crystal & space group & functional & result \\
\hline
HfCuGa2 & Cmcm & WC & density of states within about 0.2 eV of the Fermi level 0.477 states/eV per atom \\
Ti4Si2CN & #164 & MS1 & volume 12.6 Å³ per atom \\